Computed values

compound  system  method  length of the breaking C-I bond in the transition state [Å]  rigid-slab imaginary frequency at the first-order saddle point, given as a positive number [cm-1]  transition-state net Bader charge of the adsorbate [e]  E_ZPE(TS) − E_ZPE(IS) [eV]
elementary step CH3CH2I* → C2H5* + I* on I-covered Rh(111) with 5.0 preadsorbed I atoms per nm²  surface cell area 1.01 nm²  rev-vdW-DF2  2.80  147  0.07  -0.09